Computed values

Within MS0, TaRuRhGa in F-43m (using the ZrRuRhGa cell parameters) is found to have a mean density of states in a window of roughly ±0.2 eV centred on EF of 1.021 states/eV per atom and a Fermi-surface average of vF of 2.261 10⁵ m/s.
HfSe2 in R-3m ((0001) in-plane biaxial strain of +3%) was studied in SCAN+rVV10, where its energy difference ΔE with respect to the unstrained lattice equals 19.35 meV atom⁻¹ and its mean in-plane stress σ∥ (positive = tensile) equals 3.942 GPa.
Within PBEsol, BaAu3Ag2 in P6/mmm is found to have a theoretical bandgap energy of 0.00 eV.
Within r2SCAN, AgZn2AlS4 in I-42m is found to have a theoretical bandgap energy of 2.42 eV.